Calculated properties

According to r2SCAN+rVV10, C6H14Fe2N4O4Te2 (P-1) has a formation enthalpy of -0.18 eV/atom.

According to MVS, Sr₂SeI₂ (P3̄m1, no. 164) has a calculated Eg (direct) of 4.224 eV.

According to r2SCAN, TiCu₃ (Pm3̄m, no. 221) has a near-Fermi-level density of states (DOS, window half-width ≈ 0.2 eV) of 1.201 states/eV per atom, a mean Fermi velocity ⟨vF⟩ of 2.682 10⁵ m/s, a spin polarisation in the vicinity of the Fermi level of 41.50 %, a stiffness matrix element C12 of 140.4 GPa, a stiffness matrix element C44 of 56.31 GPa and a highest spin magnetic moment among all atomic sites of 0.996 Bohr magnetons.

According to SevenNet-0 (machine-learned potential), PdNiPtSi₂ (Pmc2₁, no. 26) (biaxial ε∥ = -1.2%, (100) plane) (remark: doubtful: it relaxed to a cell whose proportions differ from the given one's by over 8%) has a mean atomic volume of 13.4 Å^3/atom.

At the PET-OMAD-S (machine-learned potential) level, La₅ZnPb₃ (P6₃/mcm, no. 193) (biaxial ε∥ = +1.6%, (0001) plane) shows a strain energy per atom of 4.425 meV per atom and a mean in-plane stress (negative in compression) of 1.419 GPa.

According to HSE06, NaPrRuH₆ (P4₂/mmc, no. 131) has a highest spin magnetic moment among all atomic sites of 1.901 Bohr magnetons.

At the PBEsol level, Zn3SeTe2 (I-4m2) shows a mass density of 5.636 g cm⁻³, an average nearest-neighbor distance of 2.548 angstrom, a cell parameter a of 4.202 angstrom, a lattice constant c of 17.70 angstrom and a ⟨d⟩ from the Zn site to its 4 NNs of 2.568 angstrom.

According to LDA, antiperovskite FeCo₃N has a formation enthalpy of -0.10 eV/atom.

According to HSE06, PuO (R3̄m, no. 166) (under uniaxial strain of +0.8% in the [11̄00] direction) (remark: doubtful: the cells may be in different spin or electronic states, so their differences needn't come from the stated change) has a near-Fermi-level density of states (DOS, window half-width ≈ 0.4 eV) of 0.233 states/eV per atom and a highest spin magnetic moment among all atomic sites of 4.496 Bohr magnetons.

According to optB88-vdW, Ni₆ZnPb (P6̄m2, no. 187) (remark: doubtful: it includes the strain energy of another functional's geometry) has a formation enthalpy of 0.08 eV/atom.

According to HSE06, manganese monoxide (MnO) (R3̄m, no. 166) (biaxial ε∥ = -3.6%, (0001) plane) has a net spin moment of 0.00 μB/atom.

At the r2SCAN level, Sc₄Al₂O (I4/mmm, no. 139) (remark: doubtful: the average over energy may be far from the value at the Fermi level itself, and can even change the other way) shows a near-Fermi-level density of states (DOS, window half-width ≈ 0.2 eV) of 0.374 states/eV per atom.